Simulation summary

[DD-PBE0] single F-for-O substitution in an amorphous oxide with cation composition In:Ga:Zn = 2:1:3, on a fourfold-coordinated O site with Zn (1.98, 2.08 Å) and In (2.17, 2.22 Å) neighbors in the defect-free host (remark: a learned potential made the glass; not checked against measurements; one site in one model): reaction energy for filling the oxygen vacancy with ½F2 (charge state 0 → +1, Fermi level at the CBM, negative if favorable) = -4.70 eV, reaction energy for filling the oxygen vacancy with ½F2 (charge state +2 → +1, Fermi level at the CBM, negative if favorable) = -5.06 eV
[BEEF-vdW on rescaled rev-vdW-DF2 geometries] inward diffusion of H at the Sc-terminated ScSi(010) surface, axes c < a < b, 1.7 H atoms/nm², from its most stable site up to 2.15 Å deep to that 2.15 to 4.3 Å deep (remark: not checked against measurements; run without spin, though it may be magnetic): ZPE-uncorrected overall barrier = 0.27 eV
[HISS + transition-state theory with r²SCAN prefactors] oxygen vacancy in amorphous indium–zinc oxide (In:Zn atomic ratio 1:2), structure 6, 156 atoms per cell (remark: a learned potential made the glass; not checked against measurements; the highest saddle's energy is only estimated): diffusion activation energy of the defect (charge state +2, 100–400 °C) = 1.59 eV, lg(D_0 / cm² s⁻¹), charge state +2, Arrhenius fit over 100–400 °C = 0.6
[transition-state theory with Eckart tunneling on PW6B95-D3(BJ)//ωB97X-D3(BJ)] insertion SiCl(CH3)3(g) + SiCl2(g) → CH3Si(CH3)2SiCl3(g) (remark: the same calculation in ωB97M-V missed its lab check on rates; may be far slower at low pressure): base-10 logarithm of the limiting high-pressure rate constant k_∞ in cm³ molecule⁻¹ s⁻¹ at 100 °C = -21.3, base-10 logarithm of the limiting high-pressure rate constant k_∞ in cm³ molecule⁻¹ s⁻¹ at 200 °C = -20.0, base-10 logarithm of the limiting high-pressure rate constant k_∞ in cm³ molecule⁻¹ s⁻¹ at 300 °C = -19.2, base-10 logarithm of the limiting high-pressure rate constant k_∞ in cm³ molecule⁻¹ s⁻¹ at 400 °C = -18.5
[HSE06 on r²SCAN geometries] amorphous multicomponent oxide with In, Ga and Zn cations in a mole ratio of 2:2:1, O atom (bonded to 2 In, 1 Ga and 1 Zn at 1.90 to 2.36 Å), quenched structure 3, no defects (remark: such values missed their lab check; a learned potential made the glass): oxygen-17 quadrupolar coupling C_Q = -1.79 MHz
[DD-RSH-CAM] polar orthorhombic ZrO2, interstitial As (As_i) (remark: this charge state isn't settled): closest arsenic–oxygen distance, charge state +5 = 1.79 Å, closest arsenic–oxygen distance, charge state +3 = 1.71 Å, closest arsenic–oxygen distance, charge state +1 = 1.80 Å
[r²SCAN ΔSCF on r²SCAN+rVV10 geometries] clean hexagonal La2O3(0001), surface O atom (bonded to 3 La, and to Mo of the adsorbate; 0.1 Å below the adsorbate-free surface's top heavy atom) beside the adsorbed product of the step MoO2Cl2 → MoO2Cl* + Cl*, adsorbate coverage of 0.83 per nm² (remark: its lab check passed, but had no case like this; the substrate's O line converged slowly; the product may have lower forms): initial-state component of the O 1s binding energy shift with respect to the substrate line = 0.22 eV
[r2SCAN] PtAl2 (Fm-3m, cubic), Cl at a vacancy trap on the Pt sublattice, Cl adjacent to 8 Al: minimum Cl-Al distance = 2.87 Å, Cl offset from the closest perfect-lattice Pt position (a vacancy) = 0.00 Å
[HSE06 on r²SCAN+rVV10 geometries] layered hexagonal (held flat) Al0.67Sc0.33N with B on 8.33% of the cation sites, clamped to the wurtzite phase's (0001) plane at -1% biaxial strain, one quasi-random Al28Sc16B4N48 cell (remark: not checked against measurements): anion-aligned VBM shift from the wurtzite film = 0.52 eV, energy of the lowest unoccupied state measured from the wurtzite film's, with the anions as the common reference = -0.37 eV
[RPBE + dilute-defect thermodynamics] Al5W (P6_322, hexagonal), W-rich by 0.2 at.% (remark: the same calculation in r2SCAN missed its lab check on diffusion in compounds; a lower path may exist; may depend on the cell's size): effective activation energy of diffusion perpendicular to the c axis at 300 °C, W interstitial mechanism, formation and migration included = 5.41 eV
[PBE0-D3(BJ)//ωB97X-D3(BJ)] gas-phase dissociative ionization e⁻ + TiCl3(NEt2) → TiCl2(NEt2)⁺ (rearranged) + Cl + 2 e⁻ (remark: not checked against measurements): thermodynamic energy threshold E_thr at 0 K = 11.35 eV
[r²SCAN+rVV10] low-cristobalite SiO2 (101) facet terminated by single silanols at 4.9/nm², surface O atom (bonded to H and Si, and to Al of the adsorbate; 0.1 Å below the adsorbate-free surface's top heavy atom) beside the adsorbed product of the step O-H* + AlMe2(OiPr) → O-AlMe(OiPr)* + CH4, adsorbate coverage of 0.61 per nm² (remark: the product may have lower forms): O–H bond length = 0.97 Å, O–Si bond length = 1.69 Å, d(O–Al_ads) = 1.99 Å
[r²SCAN ΔSCF on r²SCAN+rVV10 geometries] amorphous Si3N4 bearing 4.3 NH2 groups and 4.3 NH groups per square nanometer, Si atom (bonded to 4 Cl, and to N of the surface) of intact adsorbed SiCl4, adsorbate coverage of 0.86 per nm² (remark: its lab check passed, but had no case like this; one small patch, and a learned potential made the glass; the surface is metastable, as it has a lower form; a bond of the surface opens): silicon 2p3/2 ionisation energy referred to the adsorbate-free surface's vacuum level after calibration against a single measured line = 106.78 eV, Si 2p3/2 CLS relative to the substrate component = 1.55 eV, initial-state component of the Si 2p3/2 binding energy shift with respect to the substrate line = 1.47 eV, ΔBE_final(Si 2p3/2) vs. substrate peak = 0.08 eV
[r2SCAN] amorphous InGaZnO4 of low density (5.53 g/cm³), O atom (bonded to 2 In and 2 Zn; 3.40 Å from the defect) at interstitial H (charge +1; as a hydroxyl; nearest metals Zn at 2.4 Å, Ga at 2.5 Å, Ga at 2.5 Å, In at 2.6 Å and In at 3.0 Å) (remark: such values missed their lab check; a learned potential made the glass): oxygen-17 quadrupolar coupling C_Q = -1.52 MHz, EFG asymmetry parameter η = 0.09
[DD-r²SCAN] monoclinic HfO2 (P21/c), Ru on Hf's site, net spin 2 μB at charge 0 and 1 μB at charge -1: mass-weighted lattice relaxation ΔQ between the 0 and -1 charge states = 1.50 amu^½ Å, max. atomic displacement, 0/-1 = 0.11 Å
[r²SCAN+rVV10] Hf0.5Zr0.5O2 with the monoclinic P21/c structure and dual cation substitution by Y (6.25%) and Ta (6.25%), fully relaxed Hf14Zr14Y2Ta2O64 supercell, one special quasi-random structure (remark: not checked against measurements): shortest pseudocubic lattice parameter = 5.119 Å, intermediate pseudocubic lattice parameter = 5.215 Å, longest pseudocubic lattice parameter = 5.280 Å
[DD-PBE0] interstitial O in amorphous Ga-Zn oxide (Ga:Zn = 1:5), at a site where it rests at charge 0 as a peroxide ion, with O bonded to Zn at 1.94 Å, Zn at 2.00 Å, and O bonded to Zn at 1.96 Å, Zn at 1.97 Å (remark: a learned potential made the glass; not checked against measurements, and a related check on crystals missed; a single hole may be bound too weakly; one site in one model): effective two-electron correlation energy (U_eff) = -0.64 eV
[rev-vdW-DF2//r²SCAN+rVV10] pristine TiN(100), reaction Ru(PhEt)(Et-chd) → Ru(PhEt)* + Et-chd* (Ru(PhEt)(Et-chd) = (1-ethyl-1,4-cyclohexadiene)(ethylbenzene)ruthenium) at a full inhibitor layer of butylphosphonic acid (bound by BuPO3H2 → PC4H10O3* + ½ H2; 5.6 per nm²), less one molecule per cell,, 1.78 nm² surface unit cell (remark: not checked against measurements; a surface atom is drawn up, over an unknown barrier; from a constrained structure, not a true saddle; its electronic state is in doubt): saddle-point energy relative to the isolated reactants = 8.38 eV, activation energy from the adsorbed state = 8.90 eV, shift of the transition-state energy by the inhibitor, inhibited less uninhibited surface, each at its best site = 7.99 eV
[r²SCAN-D4//PBE0-D3(BJ)] gas-phase reaction MnCp(CO)2(PEt3) → MnCp(CO)(PEt3) + CO (remark: this method missed its lab check; the functionals disagree widely): BDE at 298 K = 241.5 kJ mol⁻¹
[r²SCAN+rVV10] one Mn adatom on unsupported graphene with a tri-vacancy (remark: not checked against measurements; the atom falls into the opening, which then holds it; leaving the opening costs more): cross-layer diffusion barrier starting at the landing site = 0.00 eV
[r²SCAN-D4/SMD//B3LYP-D4 with no outer waters] complex formation equilibrium NH3 + [Hg(H2O)6]²⁺ ⇌ [Hg(NH3)(H2O)5]²⁺ + H2O in aqueous medium (remark: the same calculation in ωB97M-V/SMD missed its lab check; the method's mean absolute error on like measurements is 8.8 log units): log10 of the association constant at 25 °C = 10.7
[LDA] anatase TiO2:Y,F (1 Y replacing Ti, 1 F replacing O, 16-formula-unit cell), most favorable arrangement found, cell and ions relaxed, space group Pm, axes referred to ideal anatase, a ≤ b (remark: the same calculation in PBEsol on the r2SCAN+rVV10 structure missed its lab check; its symmetry isn't settled): optical dielectric constant ε_opt (E ∥ a) = 6.34, high-frequency relative permittivity ε_∞ in the b direction = 6.56, high-frequency dielectric constant along c = 5.96
[optB88-vdW//rev-vdW-DF2] CH3Cl* on mixed Ru/Si-terminated RuSi(110) (CsCl structure) (remark: the same calculation in rev-vdW-DF2 missed its lab check on binding energies): ΔG_ads (harmonic approximation, 200 °C, 10 Pa) = 0.61 eV, ΔG_ads (harmonic approximation, 300 °C, 10 Pa) = 0.82 eV, ΔG_ads (harmonic approximation, 400 °C, 10 Pa) = 1.03 eV
[scalar-relativistic r²SCAN] Cr–Hg pair (neutral atoms, isolated), screened-to-unscreened ratio of the internuclear potential, for the lowest state found (remark: not checked against measurements): Coulomb screening function at an internuclear distance of 1.3 Å = 0.00239, Coulomb screening function at an internuclear distance of 1.4 Å = 0.00174, Coulomb screening function at an internuclear distance of 1.5 Å = 0.00127, Coulomb screening function at an internuclear distance of 1.6 Å = 0.000917, Coulomb screening function at an internuclear distance of 1.8 Å = 0.000449, Coulomb screening function at an internuclear distance of 2 Å = 0.000199
[r2SCAN] Ru at the Σ3 (111)[1-10] symmetric tilt grain boundary in bcc Mo, 1.45 solute atoms per nm² (remark: this method missed its lab check): energy change on moving the solute from its most stable bulk Mo site to the most stable segregation site (negative if bound) = -1.18 eV
[transition-state theory on r²SCAN+rVV10] Co(0001) (clean surface), reaction Mo(NMe2)4 → Mo(NMe2)3* + NMe2* (Mo(NMe2)4 = tetrakis(dimethylamido)molybdenum), 10 Pa gas pressure, 0.84 nm² cell (remark: this method missed its lab check on sticking probabilities; crowded by its periodic images; the product can fall back, so it assumes a further step that takes 1 s): log10 of the net rate per site in s⁻¹ at 150 °C, for this reaction in the absence of competing ones = 1.7, log10 of the net rate per site in s⁻¹ at 250 °C, for this reaction in the absence of competing ones = 1.6, log10 of the net rate per site in s⁻¹ at 350 °C, for this reaction in the absence of competing ones = 1.5, log10 of the net rate per site in s⁻¹ at 450 °C, for this reaction in the absence of competing ones = 1.4
[PBEsol + harmonic transition-state theory on rescaled r²SCAN geometries and vibrations] Ti (P6_3/mmc, hexagonal), interstitial H diffusion, over-barrier hopping only, fastest axis, only slightly anisotropic, in H2 at 1 bar, treated as a dilute solid solution with no compound precipitating (remark: the same calculation in r2SCAN missed its lab check on activation energies; beyond the dilute limit, so only a formal value): log₁₀[Φ/(atoms m⁻¹ s⁻¹)] at 100 °C = 19.4, log₁₀[Φ/(atoms m⁻¹ s⁻¹)] at 400 °C = 19.4, log₁₀[Φ/(atoms m⁻¹ s⁻¹)] at 800 °C = 19.4
[PBE0-D3(BJ)/SMD//B3LYP-D4 with 12 explicit outer waters] formation of [Zn(C7H5O2)(H2O)5]⁺ from [Zn(H2O)6]²⁺ and C7H5O2⁻ with release of H2O in aqueous solution, ligand, in any protonation state: benzoate (remark: the same calculation in ωB97M-V/SMD missed its lab check; the method's mean absolute error on like measurements is 2.2 log units): log10 of the association constant at 25 °C = 4.5
[rev-vdW-DF2] SiBr2I2 on Si-terminated tetragonal MoSi2(112) (remark: this method missed its lab check; an adsorbate has partly split): adsorption energy E_ads (negative = bound) = -1.85 eV, ΔE_f [HBr(g)/SiH4(g)/HI(g)/H2(g) reference] = -4.67 eV
[PBEsol on r²SCAN geometries] an extra Zn atom in amorphous SiOₓ with x = 1.5, charge 0, mean over cells (remark: not checked against measurements; the glass is a bond-switching model): E_m for migration 10 Å away from the lowest-energy site = 1.10 eV
[r2SCAN] amorphous multicomponent oxide with In, Ga and Zn cations in a mole ratio of 1:1:4, interstitial H (charge 0; as H on metal; nearest metals Zn at 1.7 Å, Zn at 1.8 Å, Ga at 3.1 Å, Ga at 3.2 Å and Zn at 3.7 Å) (remark: not checked against measurements; a learned potential made the glass; the structure isn't a minimum in HSE06; this form is never the stable one in HSE06): rms EPR linewidth ΔB_rms (whole pattern, In, Ga and H hyperfine structure) = 11.6 mT, rms EPR linewidth ΔB_rms (whole pattern, In, Ga and H hyperfine structure, top-contributing nucleus left out) = 2.7 mT, unpaired-spin participation ratio relative to the cell size (about 160 atoms) = 0.049
[transition-state theory with Eckart tunneling on PW6B95-D3(BJ)//ωB97X-D3(BJ)] the gas-phase ligand exchange SiHCl3 + AlI3 → SiHCl2I + AlClI2 (remark: not checked against measurements): base-10 logarithm of the limiting high-pressure rate constant k_∞ in cm³ molecule⁻¹ s⁻¹ at 100 °C = -21.9, base-10 logarithm of the limiting high-pressure rate constant k_∞ in cm³ molecule⁻¹ s⁻¹ at 200 °C = -20.5, base-10 logarithm of the limiting high-pressure rate constant k_∞ in cm³ molecule⁻¹ s⁻¹ at 300 °C = -19.6, base-10 logarithm of the limiting high-pressure rate constant k_∞ in cm³ molecule⁻¹ s⁻¹ at 400 °C = -18.9